First-principles data

Ga vacancy near the buried interface between amorphous Al₂O₃ (top) and amorphous InGaZnO₄ (bottom), 0.4 Å into the amorphous InGaZnO4 from interface 1 by HISS (remark: one site in one model; the defect moves or rebonds away from this site; includes a wider rearrangement of the stack; the same calculation in HSE06 missed its lab check) -> Et − Ev (+3/+1), a-InGaZnO₄ 1.11 eV
an O vacancy with added N near the interface of amorphous SiO2 on amorphous InGaZnO4 (model 2), 6.6 Å into the amorphous InGaZnO4 from interface 1 by HSE06 (remark: one site in one model; a metastable level; a nearby site is lower; a lower state of another sort isn't counted; includes a wider rearrangement of the stack; this method missed its lab check) -> Et − Ev (+1/0), a-InGaZnO₄ 1.62 eV